Simulation summary

non-crystalline Si3N4 with areal densities of 4.3 fluorine atoms/nm² and 4.3 NH groups/nm², etch step (*N)2SiF2 + ClF3(g) → (*N)SiF3 + *N(ClF2) (ClF3 breaking the Si-N back bond; once the site has reacted with 1 HF), 1.16 nm² slab cell, reaction at the Si with starting bonds of 1.58 and 1.58 Å to F and 1.72 and 1.74 Å to N, of which the 1.72 Å one is cleaved by transition-state theory on rev-vdW-DF2//r2SCAN+rVV10 (remark: r2SCAN+rVV10 missed its lab check on barriers; a lower path may exist; its edge-sharing tetrahedra may be unusually reactive; one patch of a glass that a learned potential made; one site of one small amorphous model; the surface is metastable, as it has a lower form) => decadic logarithm of the barrier-crossing frequency per vacant site in s⁻¹ from the gas at 1 Torr and 25 °C -0.2, decadic logarithm of the barrier-crossing frequency per vacant site in s⁻¹ from the gas at 1 Torr and 250 °C 0.9, decadic logarithm of the barrier-crossing frequency per vacant site in s⁻¹ from the gas at 1 Torr and 600 °C 1.8, log10 of the rate constant in s⁻¹ for reaction from the adsorbed state at 25 °C 1.1, log10 of the rate constant in s⁻¹ for reaction from the adsorbed state at 250 °C 6.5, log10 of the rate constant in s⁻¹ for reaction from the adsorbed state at 600 °C 9.4
bare AlN(10-10), etch step CF4(g) → CF2 (on 1 N) + 2 F (each on 1 Al), with the surface's Al-N formed, and Al-N parted (CF4 breaking its C-F bond), 0.93 nm² cell by transition-state theory on rev-vdW-DF2//r2SCAN+rVV10 (remark: not checked against measurements; a lower path may exist; crowded by its periodic images) => decadic logarithm of the barrier-crossing frequency per vacant site in s⁻¹ from the gas at 1 Torr and 25 °C -8.3, decadic logarithm of the barrier-crossing frequency per vacant site in s⁻¹ from the gas at 1 Torr and 250 °C -3.2, decadic logarithm of the barrier-crossing frequency per vacant site in s⁻¹ from the gas at 1 Torr and 600 °C -0.2, log10 of the rate constant in s⁻¹ for reaction from the adsorbed state at 25 °C -1.8, log10 of the rate constant in s⁻¹ for reaction from the adsorbed state at 250 °C 4.8, log10 of the rate constant in s⁻¹ for reaction from the adsorbed state at 600 °C 8.3